Computed values

a single W adatom on Ta(110) with Ni in a quarter of its top layer was studied in GGA-PBEsol (remark: the added element's arrangement is assumed), where its minimum adatom–Ta distance at the TS of the lowest-barrier hop equals 2.38 Å, its transition-state height above the clean surface's topmost atom, for the lowest-barrier hop equals 1.81 Å, its q_Bader(TS), lowest-barrier hop equals -0.42 e and its abs(μ_spin) on the adatom (Hirshfeld, easiest-hop saddle) equals 0.00 μ_B.